freestanding ZrO2 membrane with (-111) faces and 6 cation layers, derived from the monoclinic P21/c polymorph, bare, doped with 1 Y for Zr and 1 interstitial H per 44 Å² cell, dopants in the middle layers; LDA on r2SCAN+rVV10 geometries (remark: not checked against measurements); E_sol (bixbyite Y2O3 and H2O consumed, monoclinic ZrO2 released) -0.243 eV per Y; magnitude of the dopant-induced change in the vacuum potential step across the slab 0.14 eV
freestanding Hf0.5Zr0.5O2 membrane with (-111) faces and 6 cation layers, derived from the monoclinic P21/c polymorph, 2×1 cell with Hf and Zr in alternating planes, unpassivated surfaces, 2 Y replacing Hf and 1 O vacancy per 88-Å² cell, dopants centrally placed; r2SCAN on r2SCAN+rVV10 geometries (remark: not checked against measurements); solution energy relative to bixbyite Y2O3 and monoclinic HfO2 0.771 eV per Y; magnitude of the dopant-induced change in the vacuum potential step across the slab 0.18 eV
a free-standing (-111) film of 6 cation layers cut from monoclinic (P21/c) HfO2, with 2 H2O taken up on each face, doped with 2 Y for Hf and 1 O vacancy per 44 Å² cell, dopants in the middle layers; one-shot HSE06 on r2SCAN+rVV10 orbitals and geometries (remark: not checked against measurements); solution energy relative to bixbyite Y2O3 and monoclinic HfO2 0.786 eV per Y